DFT results

According to HSE, Be₂GeTiP₄ (space group I4̄, No. 82) has an average volume per atom of 18.0 Å³ per atom.